First-principles data

* Os2Pu [Fd-3m, no. 227]: GGA-PBEsol net magnetization 1.43 μB/atom
* PtRh5Fe2 [I4/mmm, no. 139], +3% equibiaxial strain in (001): GGA-PBEsol net magnetization 0.97 μB/atom
* FeBaO2H [P4/mmm, no. 123], moments aligned in the same direction: MS-B86bl net magnetization 0.67 μB/atom
* FeRh2Sr2 [Immm, no. 71]: LDA (remark: not the ground state) net magnetization 0.67 μB/atom
* Mn2MgGeO6 [R3, no. 146], at the lattice parameters of MgMn2SnO6: GGA-PBEsol net magnetization 0.80 μB/atom
* RhNiMnTa [I-4m2, no. 119]: PBEsol+SOC net magnetization 0.00 μB/atom
* Pd2Ni [P-3m1]: r2SCAN+SOC net magnetization 0.55 μB/atom
* RuCoCuAl [P4mm]: r²SCAN net magnetization 0.55 μB/atom
* Fe2Pb3O4Cl2 [I4/mmm, no. 139]: GGA-PBEsol net magnetization 0.59 μB/atom
* Al2Co7Ni [P3m1], at 20 GPa: GGA-PBEsol net magnetization 0.79 μB/atom
* Mn3FeCo2Ni6 [Pmm2], +2% biaxial strain in the (001) plane, other dimensions held: GGA-PBEsol net magnetization 1.40 μB/atom
* CoMn2S2O4 [Cm, no. 8], +1.6% axial strain in the [010] direction: MS-B86bl net magnetization 0.72 μB/atom
* Mn3Ge [P63/mmc, no. 194]: SOGGA net magnetization 1.11 μB/atom [experimental value: Mn3Ge (D0_22, I4/mmm): saturation moment per atom 0.23 μB (298 K, composition Mn3.4Ge)]
* V2GaS4 [I41/amd]: r²SCAN net magnetization 0.00 μB/atom
* NbZr2CrN4 [I-4m2, no. 119], magnetic ordering: ferromagnetic: GGA-PBEsol net magnetization 0.35 μB/atom
* W3Co4Ag [P3m1]: r²SCAN net magnetization 0.72 μB/atom
* MoNiCo2O6 [R3, no. 146]: EV93 net magnetization 0.40 μB/atom
* Cu3BaO4 [Cmmm, no. 65], -0.75% axial strain in the [100] direction: r²SCAN (remark: doubtful: the run may have ended in a false, metastable or unconverged electronic or spin state) net magnetization 0.00 μB/atom
* Co2UP2 [P4/nmm, no. 129]: LDA net magnetization 0.41 μB/atom
* NiMnSe2O8 [P-3m1, no. 164]: rev-vdW-DF2+U+SOC (remark: not the ground state) net magnetization 0.58 μB/atom
* ordered TiI2.5Br0.5 [Cm, no. 8]: HSE net magnetization 0.25 μB/atom
* VO2(R), [001], [100] shear strain component = +3%: r2SCAN+D3(BJ) net magnetization 0.33 μB/atom
* CrUBa2O6 [Fm-3m, no. 225]: TPSSh net magnetization 0.40 μB/atom
* Ba3Ni2O6 [I4/mmm], -1.6% biaxial strain in the (100) plane: GGA-PBEsol net magnetization 0.12 μB/atom